Computed values

* Al2Bi2Cu2S3Cl8 in P6_3/m, 2D sheet, 1 monolayer: PBE+D3(BJ) electron affinity 4.82 eV